Simulation summary

| crystal | space group | system | theory | remark | result |
|---|---|---|---|---|---|
| Hf3 Se6 Te2 Zr1 | Cm | two-dimensional structure, 1L | vdW-DF-cx | doubtful: it includes the strain energy of another functional's geometry | formation energy -1.18 eV atom⁻¹ |
| Ac1 O6 Os1 Rb2(110) slab | Fm-3m | 9.2 Å thick | hybrid DFT (HSE06) | doubtful: it includes the strain energy of another functional's geometry | surface formation energy 0.65 J/m² |
| LaY2Ag6Al6 | Fmmm | - | TM | doubtful: it includes the strain energy of another functional's geometry | formation energy -0.25 eV atom⁻¹ |
| Cd1 Li2 Se2 Si1 Te2 | C2 | - | r2SCAN0 | - | computed bandgap 3.33 eV |
| Mo1 S8 Ti2 Zr1 | C2/m | - | r2SCAN+rVV10 | - | magnetization M 0.17 μB/atom |
| Bi2 Hg1(10-11) slab | P-3m1 | 9.4 Å thick | DFT (r2SCAN) | - | D(E) averaged from about 0.2 eV below to about 0.2 eV above E_F 0.258 states/eV per atom |
| Cu8 Fe1 | I4/mmm | - | HSE12 | not the ground state | magnetization M 0.39 μB/atom |
| C1 Ge4 Sn1 | I-4m2 | Ge-site P (PGe) (next to 2 Ge and 2 Sn), 1 out of 20 | DFT (PBEsol) | - | D(E) averaged from about 0.4 eV below to about 0.4 eV above E_F 0.220 states/eV per atom |
| NbCo2Cu | Fm-3m | Ni substituting for Cu, 1 in 8 | LAK | - | D(E) averaged from about 0.4 eV below to about 0.4 eV above E_F 0.561 states/eV per atom |
| SrZrGeO5 | C2/c | Ta substituting for Zr, 1 in 4 | DFT (r2SCAN) | - | substitution energy E_sub 3.02 eV |
| Co2 Ni1 W1 | P4/mmm | - | rev-vdW-DF2 | doubtful: the average over energy may be far from the value at the Fermi level itself, and can even change the other way | D(E) averaged from about 0.4 eV below to about 0.4 eV above E_F 0.842 states/eV per atom |
| YMnCo4 | F-43m | neutral Y-on-Mn antisite, 24-atom cell | r2SCAN+rVV10 | - | D(E) averaged from about 0.4 eV below to about 0.4 eV above E_F 0.748 states/eV per atom; spin polarisation in the vicinity of the Fermi level -57.70 %; cell spin magnetic moment 34.35 Bohr magnetons; highest spin moment of any atom 3.931 Bohr magnetons |